DFT results

defect complex of Al_In and F near the interface of amorphous HfO2 on amorphous In2O3 (a-In2O3 side of interface 1, d = 6.7 Å) was studied in HISS (remark: one site in one model; a metastable level in HSE06; includes a wider rearrangement of the stack; the same calculation in HSE06 missed its lab check), where its defect level (0/-1) above EV of a-In2O3 equals 1.67 eV.